First-principles data

DD-r²SCAN gives an indium–nitrogen defect pair (In_Hf–N_O) in monoclinic HfO₂ (ground-state configuration in each charge state) (remark: the supercell may bias an open shell's anisotropy; not checked against measurements) a strain derivative of the defect formation energy, dE_f/dε, for biaxial tension in the (001) plane, q = +3, EF at the VBM of -46 meV/% and a strain derivative of the defect formation energy under uniaxial tension along [100], charge state +3, Fermi level at the VBM of -36 meV/%.